Sc₃Ga₄Al₂ (C2/m) was studied in r2SCAN, where its G equals 66.0 GPa, its Young's modulus equals 159 GPa, its transverse contraction ratio equals 0.20, its crystal density equals 4.88 g/cm^3, its bulk modulus −V(∂P/∂V) equals 87.8 GPa and its universal anisotropic index equals 0.39.
Within r2SCAN, CaAgIn₅ (P4/mmm) is found to have a G of 15.9 GPa, a Young's modulus of 43.1 GPa, a transverse contraction ratio of 0.35, a crystal density of 6.84 g/cm^3, a bulk modulus −V(∂P/∂V) of 48.3 GPa and a universal anisotropic index of 0.43.
Within r2SCAN, Mg3Pd2Ga9 (Immm) is found to have a G of 33.9 GPa, a Young's modulus of 89.6 GPa, a transverse contraction ratio of 0.32, a crystal density of 6.36 g/cm^3, a bulk modulus −V(∂P/∂V) of 82.8 GPa and a universal anisotropic index of 0.33.
Ba₇MnFe₆F₃₄ (C2/m) was studied in r2SCAN+U, where its G equals 25.3 GPa, its Young's modulus equals 66.2 GPa, its transverse contraction ratio equals 0.31, its crystal density equals 4.52 g/cm^3, its bulk modulus −V(∂P/∂V) equals 56.8 GPa and its universal anisotropic index equals 0.16.
BaPd3P (P4/nmm) was studied in r2SCAN, where its G equals 31.8 GPa, its Young's modulus equals 86.2 GPa, its transverse contraction ratio equals 0.36, its crystal density equals 8.22 g/cm^3, its bulk modulus −V(∂P/∂V) equals 97.4 GPa and its universal anisotropic index equals 0.87.
Ca₆CuSb₂ (P6̄2m) was studied in r2SCAN+rVV10, where its G equals 25.4 GPa, its Young's modulus equals 62.2 GPa, its transverse contraction ratio equals 0.22, its crystal density equals 3.37 g/cm^3, its bulk modulus −V(∂P/∂V) equals 37.4 GPa and its universal anisotropic index equals 0.08.
Within r2SCAN, La₂RuRh₃Si₄ (P4̄m2) is found to have a G of 87.9 GPa, a Young's modulus of 216 GPa, a transverse contraction ratio of 0.23, a crystal density of 7.51 g/cm^3, a bulk modulus −V(∂P/∂V) of 129 GPa and a universal anisotropic index of 0.50.
C₁₆H₈Cl₂N₆NiO₄ (P1̄) was studied in r2SCAN+rVV10, where its G equals 14.9 GPa, its Young's modulus equals 38.6 GPa, its transverse contraction ratio equals 0.30, its crystal density equals 2.13 g/cm^3, its bulk modulus −V(∂P/∂V) equals 21.9 GPa and its universal anisotropic index equals 9.1.